First-principles data

Q: What does r2SCAN+SOC give for the (10-10) surface of Sc2Rh3Ga [P-3m1] (7.6 Å film)?
A: The work function is 3.76 eV.

Q: What does HSE give for the (10-10) surface of Sc3Ru3Ge2Si [P-62m] (12.0 Å film)?
A: The work function is 4.09 eV.

Task: estimate the HSE result for the (110) tetragonal Au₄Al₃ surface [I4/mmm, tetragonal] (film 7.3 angstroms in thickness).
Answer: work function 4.74 eV

Q: What does r²SCAN give for the (100) tetragonal TiCuGeSi surface [P4/nmm, tetragonal] (film 10.8 angstroms in thickness)?
A: The work function is 4.63 eV.

Task: estimate the HSE result for the (101̄0) hexagonal Ca₃AuIn₃Ge₂ surface [P6̄2m, hexagonal] (film 12.7 angstroms in thickness).
Answer: work function 3.20 eV

Task: estimate the rev-vdW-DF2 result for the (001) monoclinic PtSeTe surface [P2₁/m, monoclinic] (film 13.6 angstroms in thickness).
Answer: work function 5.02 eV

Task: estimate the r²SCAN result for the (10-10) surface of Zr2Ni4ZnAl [P-3m1] (7.0 Å film).
Answer: work function 3.77 eV

Q: What does GGA-PBEsol give for a (0001) thin film of Rh₂In₃ (~11 Å thick, outermost In replaced by Cd)?
A: The work function is 3.99 eV.